DFT results

crystal	method	dimensionless e-ph coupling constant
Heusler LuPd2In	linear response in PBEsol	0.46